DFT results

PBE+D3(BJ) predicts that Sb substituting for Se (next to 3 Sn) in NbSn2S4Se2 [P3m1] (1 in 8) has an electronic density of states near the Fermi level (within about 0.4 eV) of 0.325 states/eV per atom.
GGA-PBE predicts that Fe substituting for Ni (site 1 of 2) in Pt2Ni3 [C2/m] (1 in 18) has an electronic density of states near the Fermi level (within about 0.4 eV) of 1.382 states/eV per atom, a spin polarisation near the Fermi level of -48.34 %, a total magnetic moment per cell of 18.83 μB and a largest atomic spin magnetic moment of 3.032 μB.
RPBE predicts that RuCo2Ni2 [R-3m] has an electronic density of states near the Fermi level (within about 0.4 eV) of 1.334 states/eV per atom, a spin polarisation near the Fermi level of -37.77 % and a largest atomic spin magnetic moment of 1.733 μB.
optB88-vdW predicts that a neutral vacant indium site in AgCuIn4 [I422] (24 atoms/cell) has an electronic density of states near the Fermi level (within about 0.4 eV) of 0.410 states/eV per atom.
AM05 gives CrMo [Pm-3m] (remark: doubtful) an electronic density of states near the Fermi level (within about 0.4 eV) of 0.711 states/eV per atom, an orientationally averaged unscreened plasma frequency of 6.025 eV and a bulk resistivity × MFP, directional mean of 6.420 10⁻¹⁶ Ω m².
GGA-PBEsol gives an antimony dopant on a germanium site in ThNi2Ge2 [I4/mmm] (+0.75% biaxial strain in the (001) plane (indexed on the ordered cell), 25% Sb doping) an electronic density of states near the Fermi level (within about 0.4 eV) of 0.507 states/eV per atom.
GGA-PBEsol predicts that Al3In [Pm-3m] has an electronic density of states near the Fermi level (within about 0.4 eV) of 0.456 states/eV per atom.
GGA-PBE gives a neutral vacant copper site in CoCu2Al3 [P4/mmm] (24 atoms/cell) an electronic density of states near the Fermi level (within about 0.4 eV) of 0.301 states/eV per atom, a spin polarisation near the Fermi level of 1.07 %, a total magnetic moment per cell of 2.335 μB and a largest atomic spin magnetic moment of 0.637 μB.
LDA predicts that NbRu2Al [P4/mmm] has an electronic density of states near the Fermi level (within about 0.4 eV) of 0.323 states/eV per atom.
RPBE gives Cu4In3Sn [Pmm2] an electronic density of states near the Fermi level (within about 0.4 eV) of 0.332 states/eV per atom.
GGA-PBEsol gives YScB4 [Immm] an electronic density of states near the Fermi level (within about 0.4 eV) of 0.318 states/eV per atom, an orientationally averaged unscreened plasma frequency of 5.235 eV, a bulk resistivity × MFP, directional mean of 10.81 10⁻¹⁶ Ω m² and a mixing energy relative to ScB2 and YB2 in the P6/mmm structure of 39.53 meV/atom.
revPBE+SOC gives a tin dopant on a gallium site (next to 4 Sb) in Ga3AsSb2 [P3m1] (on 1 of 12 sublattice sites) an electronic density of states near the Fermi level (within about 0.4 eV) of 0.131 states/eV per atom.
TPSS gives a neutral vacant oxygen site (site 1 of 3) in ReBiO4 [Cmcm] (24 atoms/cell) (remark: doubtful) an electronic density of states near the Fermi level (within about 0.4 eV) of 0.264 states/eV per atom.
GGA-PBE predicts that Ti substituting for Zr in C16 Zr2Ni [I4/mcm] (1 in 16) has an electronic density of states near the Fermi level (within about 0.4 eV) of 1.199 states/eV per atom.
PW91 predicts that Hf3CN2 [I4/mmm] has an electronic density of states near the Fermi level (within about 0.4 eV) of 0.224 states/eV per atom.
r²SCAN gives a neutral aluminum-on-yttrium antisite defect in YAlSi [Cmcm] (36 atoms/cell) an electronic density of states near the Fermi level (within about 0.4 eV) of 0.315 states/eV per atom.
LDA gives a neutral vacant hydrogen site in fluorite-type titanium(II) hydride (48 atoms/cell) an electronic density of states near the Fermi level (within about 0.4 eV) of 0.467 states/eV per atom.
GGA-PBEsol predicts that Hg substituting for In (next to 3 P and 1 Sb) in In2PSb [P3m1] (1 in 18) has an electronic density of states near the Fermi level (within about 0.4 eV) of 0.108 states/eV per atom.
RPBE predicts that WGeSi [I4mm] has an electronic density of states near the Fermi level (within about 0.4 eV) of 0.188 states/eV per atom.
GFN1-xTB (tight binding) predicts that a neutral Mo-on-S antisite (2-fold site) in MoS3 [Imma] (32-atom cell) has an electronic density of states near the Fermi level (within about 0.4 eV) of 0.579 states/eV per atom.
GGA-PBE predicts that a cadmium dopant on an indium site (3-fold site) in In2NAs [R3m] (-2% biaxial strain in the (0001) plane (indexed on the ordered cell), 25% Cd doping) has an electronic density of states near the Fermi level (within about 0.4 eV) of 0.263 states/eV per atom.
PBEsol+SOC gives an oxygen dopant on a nitrogen site (site 1 of 2) in Zr2NbCN2 [Imm2] (25% O doping) an electronic density of states near the Fermi level (within about 0.4 eV) of 0.395 states/eV per atom.
optB88-vdW gives NbMoSe4 [P-6m2] (remark: doubtful) an electronic density of states near the Fermi level (within about 0.4 eV) of 0.406 states/eV per atom.
SCAN predicts that a platinum dopant on a nickel site in NiTi2 [Fm-3m] (on 1 of 8 sublattice sites) has an electronic density of states near the Fermi level (within about 0.4 eV) of 1.180 states/eV per atom, a spin polarisation near the Fermi level of 22.98 %, a total magnetic moment per cell of 9.464 μB and a largest atomic spin magnetic moment of 0.617 μB.
vdW-DF-C09 predicts that a nitrogen dopant on a sulfur site (next to 3 Mo) in TaMoS4 [P-6m2] (on 1 of 16 sublattice sites) has an electronic density of states near the Fermi level (within about 0.4 eV) of 0.381 states/eV per atom.
r²SCAN gives a neutral single vacancy in rhombohedral elemental antimony (32 atoms/cell) an electronic density of states near the Fermi level (within about 0.4 eV) of 0.294 states/eV per atom.
WC gives a neutral titanium-on-silicon antisite defect (7-fold site) in TiNiSi4 [R-3m] (24 atoms/cell) an electronic density of states near the Fermi level (within about 0.4 eV) of 0.531 states/eV per atom.
GGA-PBEsol gives a tin dopant on an aluminum site (next to 8 Al, 3 Nb and 1 Ta) in TaNbAl6 [C2/m] (on 1 of 18 sublattice sites) an electronic density of states near the Fermi level (within about 0.4 eV) of 0.205 states/eV per atom.
WC gives RhCuAl2 [P4/mmm] an electronic density of states near the Fermi level (within about 0.4 eV) of 0.314 states/eV per atom.
GGA-PBEsol predicts that a sulfur dopant on a boron site (4-fold site) in oP10-chromium tetraboride (6.25% S doping) has an electronic density of states near the Fermi level (within about 0.4 eV) of 0.270 states/eV per atom.
GGA-PBEsol predicts that a neutral vacant zirconium site in A15 Zr3Au (32 atoms/cell) (remark: doubtful: the average over energy may be far from the value at the Fermi level itself, and can even change the other way) has an electronic density of states near the Fermi level (within about 0.4 eV) of 1.040 states/eV per atom.
GGA-PBE gives an indium dopant on a silicon site (next to 2 Si, 3 Ti and 4 Zr) in ZrTiSi2 [Pmc2_1] (on 1 of 16 sublattice sites) an electronic density of states near the Fermi level (within about 0.4 eV) of 0.390 states/eV per atom.